Calculated properties

Within r2SCAN, Sc3Ru2Rh [P4/mmm] is found to have a wavelength of the reflectance dip of 440 nm and a reflectivity at the dip wavelength of 38 %. YScInAl [F-43m] was studied in r2SCAN, where its wavelength of the reflectance dip equals 480 nm and its reflectivity at the dip wavelength equals 54 %.